Simulation summary

We ran PBEsol on m-ZrO$_{2}$ in P21/c with Se replacing anions on 6.25% of anion sites (stress-free, Zr32O60Se4 cell) (remark: not checked against measurements) and found that its energy referenced to the polar Pca21 structure is -59.9 meV per formula unit. We ran r2SCAN+rVV10 on antipolar Pbca-Hf$_{0.25}$Zr$_{0.75}$O$_{2}$ with 12.5% of the host cations replaced by gadolinium and 3.12% of the oxygen sites left vacant to compensate (stress-free, one quasi-random Zr21Hf7Gd4O62 cell) (remark: not checked against measurements; the polar phase is strongly distorted; a more distorted form of the stress-free polar phase is lower) and found that its energy referenced to the polar Pca21 structure is -22.7 meV per formula unit. When tetragonal (P42/nmc) ZrO$_{2}$ co-doped with 3.12 at.% Ga and 3.12 at.% V (cation basis) (stress-free, one quasi-random Zr30GaVO64 cell) is calculated with r2SCAN+rVV10 (remark: this method missed its lab check), the energy referenced to the polar Pca21 structure is -9.2 meV per formula unit. We ran r2SCAN on HfO$_{2}$ in the tetragonal P42/nmc structure with Tm replacing 6.25% of the cations, charge-balanced by vacancies on 1.56% of the O sites (stress-free, one quasi-random Hf30Tm2O63 cell) (remark: the same calculation in r2SCAN+rVV10 missed its lab check; the tetragonal cell has distorted in this method) and found that its energy referenced to the polar Pca21 structure is 44.4 meV per formula unit. We ran r2SCAN on non-polar orthorhombic (Pbcn) HfO2 with La on 12.5% of the cation sites and compensating vacancies on 3.12% of the O sites, with the dopants filling adjacent cation planes in turn, normal to the polar phase's b axis (stress-free, Hf28La4O62 cell) (remark: not checked against measurements) and found that its energy referenced to the polar Pca21 structure is 31.1 meV per formula unit. We ran LDA on tetragonal (P42/nmc) Hf$_{0.5}$Zr$_{0.5}$O$_{2}$ co-doped with 6.25 at.% Sr and 6.25 at.% W (cation basis) (stress-free, one quasi-random Hf14Zr14Sr2W2O64 cell) (remark: the same calculation in r2SCAN+rVV10 missed its lab check; the tetragonal cell is distorted, and is tetragonal only on average) and found that its energy referenced to the polar Pca21 structure is -7.1 meV per formula unit. We ran r2SCAN on tetragonal (P42/nmc) HfO$_{2}$ co-doped with 3.12 at.% Si and 3.12 at.% Ce (cation basis) (stress-free, one quasi-random Hf30SiCeO64 cell) (remark: the same calculation in r2SCAN+rVV10 missed its lab check; the tetragonal cell is distorted, and is tetragonal only on average) and found that its energy referenced to the polar Pca21 structure is 4.4 meV per formula unit. We ran HSE06 on r2SCAN+rVV10 geometries on Hf$_{0.25}$Zr$_{0.75}$O$_{2}$ with the monoclinic P21/c structure, Gd acceptors on 6.25% of the cation sublattice, O-site vacancies (1.56%) providing charge compensation (stress-free, one quasi-random Zr23Hf7Gd2O63 cell) (remark: not checked against measurements) and found that its energy referenced to the polar Pca21 structure is -56.4 meV per formula unit. We ran LDA on ZrO$_{2}$ in the antipolar Pbca structure, dual-substituted on the cation sublattice with 3.12% Sr and 3.12% W (stress-free, one quasi-random Zr30SrWO64 cell) (remark: not checked against measurements) and found that its energy referenced to the polar Pca21 structure is -16.1 meV per formula unit. We ran PBEsol on tetragonal (P42/nmc) HfO2 with La on 9.38% of the cation sites and V on 9.38% of the cation sites (stress-free, one quasi-random Hf26La3V3O64 cell) (remark: the same calculation in r2SCAN+rVV10 missed its lab check; the polar phase is strongly distorted; the tetragonal cell is distorted, and is tetragonal only on average) and found that its energy referenced to the polar Pca21 structure is -22.7 meV per formula unit. When monoclinic P21/c Hf$_{0.5}$Zr$_{0.5}$O$_{2}$ co-doped with Y (6.25%) and W (3.12%) on the cation sublattice (stress-free, one quasi-random Zr15Hf14Y2WO64 cell) is calculated with PBEsol (remark: not checked against measurements), the energy referenced to the polar Pca21 structure is -48.1 meV per formula unit. When tetragonal (P42/nmc) Hf$_{0.5}$Zr$_{0.5}$O$_{2}$ co-doped with 6.25 at.% La and 3.12 at.% W (cation basis) (stress-free, one quasi-random Zr15Hf14La2WO64 cell) is calculated with r2SCAN (remark: the same calculation in r2SCAN+rVV10 missed its lab check), the energy referenced to the polar Pca21 structure is 18.2 meV per formula unit.